DFT results

Q: What does EAM (force field) give for W4Mo3 (space group I4/mmm)?
A: The Voigt–Reuss–Hill shear modulus is 140.9 GPa, the E_Hill is 363.7 GPa, the C11 is 484.7 GPa, the C12 is 190.4 GPa, the C13 is 192.5 GPa and the C33 is 489.5 GPa.

Q: What does r²SCAN give for Mn5Si2Al (space group I4/mmm)?
A: The density of states N(E) averaged over approximately EF ± 0.2 eV is 0.549 states/eV per atom, the spin polarisation near the Fermi level is -68.81 % and the maximum local spin moment is 1.276 Bohr magnetons.